HSE06 run on monoclinic zirconium dioxide (space group P2_1/c), (Sc_{Zr}–C_{O}) defect complex, charge 0, spin 1/2, on the O site with 3 Zr at a mean 2.09 Å, about C1 symmetry, nucleus: Sc with 6 O at 2.07 to 2.26 Å and 1 C at 2.30 Å, part of the defect, 2.3 Å from the atom with the most spin (remark: transition-metal guests' couplings missed their lab check; this charge is never the stable one) finished: scandium-45 isotropic hyperfine constant = 1.39 MHz, axial ⁴⁵Sc HFC parameter b (A∥ = A_iso + 2b) = 8.25 MHz
DD-PBE0 on HSE06 geometries run on monoclinic hafnia (space group P2_1/c), (Li_{i}–Sc_{Hf}) defect complex, charge +1, spin 1/2, about C1 symmetry, nucleus: Sc with 7 O at 2.04 to 2.27 Å and 1 Li at 2.43 Å, part of the defect, 2.19 Å from the atom with the most spin (remark: transition-metal guests' couplings missed their lab check) finished: scandium-45 isotropic hyperfine constant = -9.46 MHz, axial ⁴⁵Sc HFC parameter b (A∥ = A_iso + 2b) = 0.52 MHz
PBEsol on HSE06 geometries run on AlN (aluminum nitride), (Sc_{Al}–Li_{Al}) defect complex, charge +1, spin 3/2, about Cs symmetry, nucleus: Sc with 4 N at 2.03 to 2.08 Å, part of the defect, 3.02 Å from the atom with the most spin (remark: transition-metal guests' couplings missed their lab check) finished: scandium-45 isotropic hyperfine constant = 1.32 MHz, axial ⁴⁵Sc HFC parameter b (A∥ = A_iso + 2b) = 2.27 MHz
r2SCAN on HSE06 geometries run on wurtzite GaN (space group P63mc), Fe on Ga's site next to Sc on Ga's site, charge 0, spin 5/2, about C1 symmetry, nucleus: Sc with 4 N at 2.05 to 2.07 Å, part of the defect, 3.21 Å from the atom with the most spin (remark: transition-metal guests' couplings missed their lab check) finished: scandium-45 isotropic hyperfine constant = 4.83 MHz, axial ⁴⁵Sc HFC parameter b (A∥ = A_iso + 2b) = -0.57 MHz